Calculated properties

According to RPBE//r2SCAN+rVV10, the etch step (*Ge)2GeI2 + I(g) → (*Ge)GeI3 + *Ge• (I• breaking the Ge-Ge back bond; once the site has reacted with 1 HI) on Ge(111) whose top-layer Ge atoms each carry one H (1.25 nm² slab cell) (remark: r2SCAN+rVV10 missed its lab check on barriers; its electronic state is in doubt; semilocal DFT tends to lower or remove radicals' barriers) has an activation barrier (from the adsorbed state) of 0.37 eV and a reverse barrier of 0.65 eV.
At the PBE0-D3(BJ) on r2SCAN+rVV10 geometries level, the reaction In-O + H2S → In-SH + H-O of one molecule with one In-O bond in InGaZnO4 with an amorphous structure (one typical reaction site, bond length 2.12 Å, first shell of the attacked In: 5 O, of the leaving O: 4 In at 90°, 99° and 117° to the bond) (remark: barely checked against measurements; a learned potential made the glass; other bonds change too; probably about 0.2 eV too low, to judge by coupled cluster on molecules; the search is unsure in glasses with a metal; includes the molecule's move from another atom, where it may react more easily; the attacked bond doesn't fully break) shows an activation barrier (from the molecule's lowest state beside the bond) of 0.58 eV.
According to ωB97M-V//r2SCAN+rVV10, the ligand transfer F* + HCOOH → HCOO* + HF, which hands HCOO to a top Si atom (originally bonded to 3 O and 1 F) on amorphous SiO2 with 4.1 F/nm² (1.45 nm² slab cell) (remark: r2SCAN+rVV10 missed its lab check on barriers; one patch of a glass that a learned potential made; the surface is metastable, as it has a lower form) has an activation barrier (from the adsorbed state) of 1.14 eV, a transition-state energy (relative to the separated reactants) of 0.54 eV, a reverse barrier (from the adsorbed products) of 0.53 eV and an overall barrier (largest rise from any state to a later one, desorption included) of 1.14 eV.
At the HSE06-D3(BJ)//r2SCAN+rVV10 level, the ligand transfer F* + GeCl4 → Cl* + GeFCl3, which hands Cl to a top Al atom (originally bonded to 2 O and 2 F) on amorphous Al2O3 with 7.2 F per nm² (1.11 nm² cell) (remark: r2SCAN+rVV10 missed its lab check on barriers; a lower path may exist; one patch of a glass that a learned potential made; the surface is metastable, as it has a lower form) shows an activation barrier (from the adsorbed state) of 0.91 eV, a transition-state energy (relative to the separated reactants) of 0.19 eV, a reverse barrier (from the adsorbed products) of 0.33 eV and an overall barrier (largest rise from any state to a later one, desorption included) of 1.02 eV.
At the HSE06-D3(BJ)//r2SCAN+rVV10 with a ωB97M-V cluster correction level, the reaction N-H* + GeF4 → N-GeF3* + HF (first ligand exchange) on β-Si3N4(0001) with 6.0 NH2 and 6.0 NH per nm² (1.50 nm² cell) (remark: r2SCAN+rVV10 missed its lab check on barriers) shows an activation barrier (from the adsorbed state) of 1.05 eV, a transition-state energy (relative to the separated reactants) of -0.38 eV, a reverse barrier (from the adsorbed products) of 0.24 eV and an overall barrier (largest rise from any state to a later one, desorption included) of 1.05 eV.
At the rev-vdW-DF2//r2SCAN+rVV10 level, the etch step *ZrCl + *O + HCl(g) → *ZrCl-Cl + *O-H, where Cl is shared with Zr (HCl splitting its H-Cl bond; once the site has reacted with 1 HCl) on clean (-111) facet of m-ZrO2 (1.33 nm² slab cell) (remark: not checked against measurements; a barrierless path may exist; a higher saddle may lie on the way; no saddle was found) shows an activation barrier (from the start of the path) of 0.32 eV.
At the rev-vdW-DF2//r2SCAN+rVV10 level, the reaction TiCl3* → TiCl2* + Cl* (further dissociation; following TiCl4 → TiCl3* + Cl*; the grafted Ti is bonded to three Ru of the surface) on pristine Ru(0001) surface (in-plane supercell area 1.01 nm²) (remark: not checked against measurements; a higher saddle may lie on the way; the forward barrier counts from a state in which a bond has already changed; the saddle covers only a later part of the step; the starting surface has a lower form) shows an activation barrier (from the start of the path) of 0.12 eV.
According to HSE06-D3(BJ)//r2SCAN+rVV10, the reaction H* + H* → H2(g) (recombinative desorption) at two top atoms that face each other across a trough (Si-H and Ge-H) on hydrogen-covered silicon (110) surface (in-plane supercell area 1.25 nm²) (remark: r2SCAN+rVV10 missed its lab check on barriers) has an activation barrier of 2.10 eV and a reverse barrier (from the adsorbed products) of 0.09 eV.
At the r2SCAN+rVV10 level, the reaction Si-O + HCl → Si-Cl + H-O of one molecule with one Si-O bond in Al2SiO5 with an amorphous structure (a single typical 1.63 Å bond between the attacked Si (bound to 4 O) and the leaving O (bound to 2 Si, bond angle 137°)) (remark: barely checked against measurements; a learned potential made the glass; other bonds change too; probably about 0.2 eV too low, to judge by coupled cluster on molecules; the search is unsure in glasses with a metal) shows an activation barrier (from the molecule's lowest state beside the bond) of 1.50 eV.
According to HSE06-D3(BJ)//r2SCAN+rVV10, the etch step (*C)SiH3 + *Si-H → *C-*Si + SiH4(g), where the two that stay were already bonded before the step (SiH4 leaving, with a neighbour's H; once the site has reacted with 2 H2) on H/4H-SiC(0001) at a coverage of one H on every surface Si site (A_cell = 0.98 nm²) (remark: r2SCAN+rVV10 missed its lab check on barriers; on the hexagonally stacked one of this polytype's two terraces) has an activation barrier of 1.30 eV and an overall barrier (largest rise from any state to a later one, desorption included) of 1.45 eV.
According to ωB97M-V//r2SCAN+rVV10, the etch step (*Cl)(*SbH)GaCl2 → the surface without it + GaCl3(g) (GaCl3 leaving; once the site has reacted with 3 HCl) on GaSb (110) surface, no adsorbates (1.58 nm² slab cell) (remark: not checked against measurements; no saddle was found) has an activation barrier of 1.45 eV.
At the RPBE//r2SCAN+rVV10 level, the reaction H2S(g) → SH* + H* (dissociative adsorption; SH goes to the Ga atom and H to the As atom) at the two atoms of one dimer (bare Ga and bare As) on clean GaAs(001)-c(4×4)α surface (site: central dimer of a block, cell area: 1.28 nm²) (remark: r2SCAN+rVV10 missed its lab check on barriers) shows an activation barrier (from the adsorbed state) of 0.77 eV, a transition-state energy (relative to the separated reactants) of 0.57 eV and a reverse barrier of 0.84 eV.
At the r2SCAN+rVV10 level, the etch step *InCl2 + HCl(g) → *InCl2-Cl + H (on 1 O) (HCl splitting its H-Cl bond; once the site has reacted with 2 HCl) on bixbyite-structured In2O3 (111) surface without adsorbates (A_cell = 1.78 nm²) (remark: not checked against measurements; the reference surface relaxed to a lower form) shows an activation barrier (from the adsorbed state) of 0.19 eV and a transition-state energy (relative to the separated reactants) of -0.41 eV.
According to r2SCAN+rVV10, the ligand transfer F* + BBr3 → Br* + BFBr2, which hands Br to a top Hf atom (originally bonded to 6 F) on amorphous-state HfF4 (1.39 nm² slab cell) (remark: this method missed its lab check on barriers; one site of one small amorphous model) has an activation barrier (from the start of the path) of 0.04 eV, a transition-state energy (relative to the separated reactants) of -0.39 eV and a reverse barrier (from the adsorbed products) of 0.38 eV.
According to rev-vdW-DF2//r2SCAN+rVV10, the etch step *Zn + *OH + HF(g) + NH3(g) → *Zn-F + H2O(g) + NH3(g) (HF turning OH into H2O, with NH3 as the proton's relay) on hydroxylated w-ZnO(0001), bridging OH 5.6 nm⁻² (A_cell = 1.08 nm²) (remark: not checked against measurements; a higher saddle may lie on the way; a lower path may exist; the polar slab has an unscreened field; the saddle covers only a later part of the step) has an activation barrier (from the start of the path) of 0.01 eV and a transition-state energy (relative to the separated reactants) of -1.82 eV.
At the r2SCAN+rVV10 level, the etch step *Ga + *NH2 + HCl(g) + H2O(g) → *Ga-Cl + H2O(g) + NH3(g) (HCl turning NH2 into NH3, with H2O as the proton's relay) on GaN (0001) face bearing NH3 on one in four first-layer Ga atoms and NH2 on all the others (1.05 nm² slab cell) (remark: not checked against measurements; the polar slab has an unscreened field; the saddle may be that of another motion) shows an activation barrier (from an intermediate) of 1.19 eV, a transition-state energy (relative to the separated reactants) of -0.33 eV and a reverse barrier (from the adsorbed products) of 1.52 eV.
At the HSE06-D3(BJ)//r2SCAN+rVV10 with a ωB97M-V cluster correction level, the etch step (*Si)2(*SiH)SiBr + Br2(g) → (*Si)2SiBr2 + *SiHBr (Br2 breaking the Si-Si dimer bond) on Si(100)-(2×1):H with one H per dimer atom (A_cell = 1.18 nm²) (remark: r2SCAN+rVV10 missed its lab check on barriers; a lower path may exist; for an etchant aimed at that atom, though a free one may go elsewhere) shows an activation barrier (from the adsorbed state) of 0.90 eV, a transition-state energy (relative to the separated reactants) of 0.50 eV and an overall barrier (largest rise from any state to a later one) of 0.90 eV.
At the HSE06-D3(BJ)//r2SCAN+rVV10 level, the ligand transfer F* + Si(CH3)3(NMe2) → NMe2* + SiF(CH3)3, which hands NMe2 to a top In atom (originally bonded to 6 F) on InF3(01-12) (1.17 nm² cell) (remark: r2SCAN+rVV10 missed its lab check on barriers; a lower path may exist) shows an activation barrier (from the adsorbed state) of 0.85 eV, a transition-state energy (relative to the separated reactants) of -0.12 eV and a reverse barrier (from the adsorbed products) of 0.60 eV.
At the RPBE//r2SCAN+rVV10 level, the reaction O-H* + Sn(iPr)(NMe2)3 → O-Sn(iPr)(NMe2)2* + HNMe2 (first ligand exchange) on hydroxyl-covered β-Ga2O3(010) surface bearing 5.8 terminal and 5.8 bridging OH groups nm⁻² (in-plane supercell area 1.37 nm²) (remark: r2SCAN+rVV10 missed its lab check on barriers; a lower path may exist) shows an activation barrier (from the adsorbed state) of 0.31 eV, a transition-state energy (relative to the separated reactants) of 0.95 eV, a reverse barrier (from the adsorbed products) of 0.25 eV and an overall barrier (largest rise from any state to a later one, desorption included) of 0.95 eV.
At the RPBE//r2SCAN+rVV10 level, the reaction Ta(NMe2)5 → Ta(NMe2)4* + NMe2* (dissociative adsorption) on bare Pt(111) (1.07 nm² cell) (remark: r2SCAN+rVV10 missed its lab check on barriers; a higher saddle may lie on the way; crowded by its periodic images; its electronic state is in doubt; the saddle covers only a later part of the step; the saddle may be that of another motion) shows an activation barrier (largest rise from a minimum to a saddle) of -0.03 eV, a transition-state energy (relative to the separated reactants) of 2.42 eV and an overall barrier (largest rise from any state to a later one) of 2.45 eV.
According to HSE06-D3(BJ)//r2SCAN+rVV10 with a CCSD(T) cluster correction, the etch step (*C)2(*CH)CH + HCl(g) → (*C)2CHCl + *CH2 (HCl breaking the C-C dimer bond) on diamond(100)-(2×1), with one H on each dimer atom (1.01 nm² cell) (remark: r2SCAN+rVV10 missed its lab check on barriers; a higher saddle may lie on the way; the saddle covers only a later part of the step) has an activation barrier (from the adsorbed state) of 2.46 eV, a transition-state energy (relative to the separated reactants) of 2.30 eV and an overall barrier (largest rise from any state to a later one) of 2.46 eV.
According to r2SCAN on r2SCAN+rVV10 geometries, the reaction Si-N + HCl → Si-Cl + H-N of one molecule with one Si-N bond in amorphous Si2N2O (at the bond with the lowest transition state found) (remark: barely checked against measurements; a learned potential made the glass; probably about 0.2 eV too low, to judge by coupled cluster on molecules; the molecule may have easier ways to react; the attacked bond doesn't fully break) has an activation barrier (from the molecule's lowest state beside the bond) of 0.11 eV.
At the ωB97M-V//r2SCAN+rVV10 level, the reaction SiH3CH3(g) + H* → SiH2CH3* + H2(g) (exchange with a surface group; the two bonds swap partners) at a surface Sn atom next to Ge on Ge(001)-(2×1)-H surface (in-plane supercell area 2.56 nm²) (remark: not checked against measurements; a lower path may exist) shows an activation barrier (from the adsorbed state) of 2.45 eV, a transition-state energy (relative to the separated reactants) of 2.13 eV, a reverse barrier (from the adsorbed products) of 2.49 eV and an overall barrier (largest rise from any state to a later one, desorption included) of 2.45 eV.
According to ωB97M-V//r2SCAN+rVV10, the ligand transfer Cl* + Ga(CH3)3 → CH3* + GaCl(CH3)2, which hands CH3 to a top Cu atom (originally bonded to 3 Cl) on CuCl (110) surface (1.60 nm² slab cell) (remark: r2SCAN+rVV10 missed its lab check on barriers; a higher saddle may lie on the way; a lower path may exist; other bonds change too; the whole slab distorted, so it may not be the real surface) has an activation barrier (from the adsorbed state) of 1.30 eV, a transition-state energy (relative to the separated reactants) of 0.69 eV and a reverse barrier (from the adsorbed products) of 0.73 eV.
At the r2SCAN+rVV10 level, the reaction InMe3 → InMe2* + Me* (dissociative adsorption) on uncovered rutile TiO2(110) (in-plane supercell area 1.15 nm²) (remark: this method missed its lab check on barriers; sensitive to the slab's thickness) shows an activation barrier (from the adsorbed state) of 0.11 eV, a transition-state energy (relative to the separated reactants) of -0.93 eV, a reverse barrier of 0.37 eV and an overall barrier (largest rise from any state to a later one) of 0.11 eV.
At the RPBE//r2SCAN+rVV10 level, the reaction PH3(g) + Cl* → PH2* + HCl(g) (exchange with a surface group; the molecule's H atom bonds to the surface group's Cl atom, and the rest of the molecule stays on the surface) at a surface Al atom on otherwise adsorbate-free AlSb(110) surface (H on an adjacent Sb, 1.61 nm² surface cell) (remark: not checked against measurements; no saddle was found) shows an activation barrier (from the adsorbed state) of 1.65 eV.
At the r2SCAN+rVV10 level, the reaction O-ZnCl* + H2O → O-Zn(OH)* + HCl (co-reactant's ligand exchange; following O-H* + ZnCl2 → O-ZnCl* + HCl; the grafted Zn is bonded to one O and one OH of the surface) on rutile SnO2(110), hydroxylated with 4.7 terminal OH/nm² and 4.7 bridging OH/nm² (in-plane supercell area 1.29 nm²) (remark: this method missed its lab check on barriers; a lower path may exist; no saddle was found; other bonds change too; sensitive to the slab's thickness) shows an activation barrier (from the adsorbed state) of 1.96 eV.
At the ωB97M-V//r2SCAN+rVV10 level, the reaction H2(g) + CH3* → H* + CH4(g) (exchange with a surface group; the molecule's H atom bonds to the surface group's C atom, and the rest of the molecule stays on the surface) at a surface In atom on otherwise adsorbate-free InP(110) surface (H on an adjacent P, 1.47 nm² surface cell) (remark: not checked against measurements) shows an activation barrier (from the adsorbed state) of 1.54 eV, a transition-state energy (relative to the separated reactants) of 1.41 eV, a reverse barrier (from the adsorbed products) of 1.76 eV and an overall barrier (largest rise from any state to a later one, desorption included) of 1.54 eV.
At the RPBE//r2SCAN+rVV10 level, the reaction O-AlEt2* + H2O → O-AlEt(OH)* + C2H6 (co-reactant's ligand exchange; following O-H* + AlEt3 → O-AlEt2* + C2H6; the grafted Al is bonded to one O and one OH of the surface) on hydroxylated monoclinic HfO2(-111), with 2.3 terminal OH and 2.3 bridging OH per nm² (1.31 nm² cell) (remark: r2SCAN+rVV10 missed its lab check on barriers; a higher saddle may lie on the way; the barrier may be largely the molecule's release from another site) shows an activation barrier (from the adsorbed state) of 0.72 eV, a transition-state energy (relative to the separated reactants) of -0.04 eV and a reverse barrier (from the adsorbed products) of 2.16 eV.